DFT results

formula & space group & system & functional & remark & result \\
\hline
orthorhombic PdSi & - & single-crystalline, (001) top surface, I ∥ [010], specularity parameter p = 0 at all surfaces & r2SCAN + a Boltzmann size-effect model & not checked against measurements; its bulk resistivity comes from a calculation that missed its lab check & 295 K resistivity of a square nanowire, 5 nm × 5 nm cross-section 48.1 μΩ-cm; 295 K resistivity of a square nanowire, 10 nm × 10 nm cross-section 32.4 μΩ-cm; 295 K resistivity of a square nanowire, 20 nm × 20 nm cross-section 24.4 μΩ-cm \\
near-interface V_O, a-Al$_2$O$_3$ on bixbyite In$_2$O$_3$(001) & - & 1.1 Å into the amorphous Al2O3 from interface 2, total charge +1, reaction: H in the O vacancy → the vacancy + H on a nearby anion & hybrid DFT (HSE06) & one path at one site in one model; an end point may not be fully relaxed; the path dips below its start; the products have a lower arrangement; not checked against measurements & reaction energy (negative = exothermic) 0.74 eV \\
SiH$_2$I$_2$ adsorbate on a Mo/Si-terminated (110) slab of tetragonal MoSi$_2$ & - & - & rev-vdW-DF2 & - & d$_{min}$(I–Mo), adsorbate I to surface Mo 2.87 Å; d$_{min}$(Si–Mo), adsorbate Si to surface Mo 2.46 Å; shortest Si-Si bond length at the adsorbate/surface interface 2.78 Å; d$_{min}$(H–Mo), adsorbate H to surface Mo 1.78 Å; longest I-Si bond length in the adsorbate 2.81 Å; longest Si-H bond length in the adsorbate 1.87 Å \\
AlCl₃ on an otherwise clean Cu(110) surface & - & coverage 0.93 per nm², intact & rev-vdW-DF2 & the same calculation in r2SCAN+rVV10 missed its lab check; counts from the monomer, though the vapour can be largely dimers & adsorbate binding energy E$_b$ (more negative = stronger binding) -2.02 eV \\
amorphous SiO$_2$ with a methylated surface, used as a model of SiOCH, having 2.8 Si-CH$_3$ and 1.4 OH per square nanometer & - & reaction OH* + PhCOOH → C7H5O2* + H2O (PhCOOH = benzoic acid), 1.45 nm² supercell, gas pressure 10 Pa & transition-state theory on optB88-vdW//r2SCAN+rVV10 & r2SCAN+rVV10 missed its lab check on sticking probabilities; one patch of a glass that a learned potential made; the slab may have a lower form & log10 of the net rate per site in s⁻¹ at 150 °C, for this reaction in the absence of competing ones -2.8; log10 of the net rate per site in s⁻¹ at 250 °C, for this reaction in the absence of competing ones -2.5; log10 of the net rate per site in s⁻¹ at 350 °C, for this reaction in the absence of competing ones -2.4; log10 of the net rate per site in s⁻¹ at 450 °C, for this reaction in the absence of competing ones -2.2 \\
amorphous In-Ga-Zn oxide (In:Ga:Zn = 5:1:6) & - & O atom (bonded to 2 In and 1 Ga at 1.90 to 2.16 Å), defect-free, quenched sample 4 & DFT (r2SCAN) & such values missed their lab check; a learned potential made the glass & ¹⁷O quadrupole coupling constant (C_Q) 3.98 MHz; EFG asymmetry parameter η 0.69 \\
adsorbed NH$_2$ on a fluorinated α-Al$_2$O$_3$ (0001) surface carrying 15.3 bridging F atoms per nm² & - & coverage 0.73 × 10¹⁴ cm⁻², molecular state & r2SCAN+rVV10 & not checked against measurements & adsorbate binding energy E$_b$ (more negative = stronger binding) -0.14 eV \\
atomic oxygen incorporated interstitially just below the (111)-oriented Pt surface & - & O in its lowest-energy position at 2.15–4.3 Å depth, 2.1 atoms nm⁻² & rev-vdW-DF2 & - & largest atomic displacement in the host lattice 0.35 Å; deformation energy E$_{def}$ of the host lattice 1.70 eV \\
non-crystalline InGaZnO$_4$ carrying 6.9 OH per nm² of surface & - & N atom (bonded to 2 C and Ta, and to Ga of the surface) of intact adsorbed Ta(NMe2)5, surface coverage 0.86 nm⁻² & r2SCAN+rVV10 & one small patch, and a learned potential made the glass; the surface is metastable, as it has a lower form; at best metastable, as a reacted form is lower & d_N-C 1.47 Å; d_N-Ta 2.35 Å; N–Ga bond length to the surface 2.05 Å; Δz above the uppermost heavy atom of the adsorbate-free surface 1.4 Å \\
reaction MoH2Cp2* → MoHCp2* + H* on Mo(110) precovered with 4.6 H per nm² & - & 1.75 nm² surface supercell & rev-vdW-DF2 & - & length of the breaking Mo-H bond in the transition state 2.44 Å; rigid-slab imaginary frequency at the first-order saddle point, given as a positive number 327 cm⁻¹; net QTAIM charge on the adsorbate in the transition state -1.43 e; ΔZPE‡ (forward) -0.08 eV \\
Al2 Ti1 & Cmmm, No. 65 & O interstitial, in the setting with a < b & RPBE + defect scattering theory & not checked against measurements & isotropic average of the dilute-limit defect resistivity per at.% 18.8 μΩ cm per at.% \\
amorphous In-Ga-Zn oxide (In:Ga:Zn = 1:3:6) & - & hydroxyl's O at an O vacancy holding two H (charge +2) & HSE06 ΔSCF on r2SCAN geometries & a learned potential made the glass; without the cell's charged background, about 0.2 eV higher per unit of positive charge; some sites aren't minima in HSE06; some sites include a lasting rearrangement of the glass & average O 1s binding energy shift of 4 sites with respect to the O average in the defect-free film 1.41 eV; ΔBE(O 1s) relative to the O mean in the defect-free film (min of 4 sites) 1.00 eV; shift in O 1s core-electron binding energy (ΔCEBE) from the O average of the film without defects, maximum of 4 sites 1.96 eV \\
reaction MeCpH* → (MeCp)* + H* on Ru(0001) & - & MeCpH: 1-methylcyclopentadiene & r2SCAN+rVV10//rev-vdW-DF2 & not checked against measurements & ΔE of reaction with adsorbates at infinite separation -0.73 eV \\
CF2 adsorbed on bare α-MoO3(010) & - & coverage 0.77 per nm², intact & r2SCAN+rVV10 & electrons probably enter the slab's conduction band, so it's sensitive to the cell and method & d$_{min}$(C_ads-O_surf) 1.37 Å; largest C-F bond length change upon adsorption 0.031 Å \\
removal of one chlorine atom from an isolated Ge(GeH$_3$)Cl$_3$ molecule to leave Ge(GeH$_3$)Cl$_2$ & - & - & PBE0-D3(BJ)//ωB97X-D3(BJ) & not checked against measurements & BDE(0 K) 3.80 eV \\
2×1-reconstructed Si(100) with both atoms of each dimer terminated by one Cl apiece & - & reaction Cl* + Si2H6 → H* + SiH2(SiH3)Cl, 1.18 nm² surface unit cell & r2SCAN+rVV10 & not checked against measurements & energy change of reaction from isolated reactants to adsorbed products -0.01 eV; overall energy change of reaction from isolated reactants to isolated products 0.00 eV; ΔE$_{des}$ (gaseous product) 0.01 eV \\